| Crystal | Space group | Method | Remark | Energy of formation [eV/atom] | experimental value |
|---|---|---|---|---|---|
| CoNi | Pm-3m | PBEsol | - | 0.17 | - |
| Sn<sub>3</sub>SO<sub>6</sub> | Cmcm | LDA | doubtful: it includes the strain energy of another functional's geometry | -1.56 | - |
| TeSe<sub>5</sub> | C2 | PBE+D3(BJ) | - | 0.00 | - |
| Mn<sub>2</sub>Pt<sub>3</sub>Ni<sub>3</sub> | P4mm | r2SCAN | doubtful: it includes the strain energy of another functional's geometry | -0.36 | - |
| CoCu | P6<sub>3</sub>/mmc | PBEsol | - | 0.15 | - |
| Ta<sub>3</sub>NbCo<sub>8</sub> | R3m | PET-OMat-S (machine-learned potential) | - | -0.21 | - |
| tin monoxide | F-43m | r2SCAN+rVV10 | doubtful: it includes the strain energy of another functional's geometry | -0.84 | SnO (P4/nmm): formation enthalpy = -280.7 kJ/mol (298 K) |
| BaIrAgIn<sub>2</sub> | I4mm | PET-MAD-S 1.6 (machine-learned potential) | - | -0.34 | - |
| Pt<sub>4</sub>GeSn | P-6m2 | MACE-MPA-0 (machine-learned potential) | - | -0.27 | - |
| Hf<sub>2</sub>Nb<sub>3</sub>C<sub>5</sub> | R-3m | r2SCAN | - | -0.92 | - |
| AlB<sub>5</sub>N<sub>3</sub>As<sub>3</sub> | Cm | PET-OMAD-S (machine-learned potential) | - | -0.19 | - |
| GePb<sub>3</sub>C<sub>6</sub> | R3m | rev-vdW-DF2 | - | 1.14 | - |
| Fe<sub>2</sub>Co<sub>4</sub>PbSi | R-3m | r2SCAN+rVV10 | doubtful: it includes the strain energy of another functional's geometry | -0.04 | - |
| PtCoGeSi | P2<sub>1</sub>/m | PBEsol | - | -0.58 | - |
| PbCd<sub>4</sub>S<sub>5</sub> | C2/m | SevenNet-l3i5 (machine-learned potential) | - | -0.51 | - |
| CoCu<sub>2</sub>Au<sub>3</sub>In<sub>6</sub> | P2/m | PET-OMat-S (machine-learned potential) | - | -0.05 | - |
| Ba3Ti2SnO9 | Cmmm | SevenNet-l3i5 (machine-learned potential) | - | -2.78 | - |
| GaBNP | P3m1 | PBEsol | - | -0.48 | - |
| HfNiSi<sub>2</sub> | P4/mmm | MACE-MPA-0 (machine-learned potential) | - | -0.44 | - |
| Sc<sub>2</sub>PbZrO<sub>6</sub> | Pmn2<sub>1</sub> | RPBE | doubtful: it includes the strain energy of another functional's geometry | -2.76 | - |
| InGaNSb | Pmm2 | PBEsol+D3(BJ) | - | 0.05 | - |
| Nb<sub>4</sub>Ta<sub>2</sub>C<sub>3</sub> | C2/m | PBE | - | -0.59 | - |
| Pt<sub>2</sub>Si<sub>3</sub> | P-3m1 | PW91 | doubtful: it includes the strain energy of another functional's geometry | -0.33 | - |
| calcite-type GaBO3 | R-3c | r2SCAN | - | -2.34 | - |
| CaAl<sub>2</sub>HfO<sub>6</sub> | R32 | PBE | doubtful: it includes the strain energy of another functional's geometry | -3.07 | - |
| EuGe2-type barium disilicide | - | PET-OMAD-S (machine-learned potential) | - | -0.41 | BaSi2 (Pnma): formation enthalpy = -36.6 kcal/mol, or -0.529 eV/atom (298 K) |
| zinc blende SiGe | - | rSCAN | - | 0.02 | - |
| HfPtSe<sub>4</sub> | C2/m | r2SCAN+D3(BJ) | - | -0.91 | - |
| Pt<sub>2</sub>SSe<sub>3</sub> | P3m1 | LDA | doubtful: it includes the strain energy of another functional's geometry | -0.39 | - |
| Sn<sub>2</sub>PbSi<sub>5</sub> | P-42m | r2SCAN | - | 0.22 | - |
| Ga<sub>2</sub>GeSiO<sub>7</sub> | Cm | r2SCAN | - | -2.21 | - |
| CoFe<sub>7</sub>N<sub>2</sub> | P4/mmm | SevenNet-l3i5 (machine-learned potential) | - | -0.05 | - |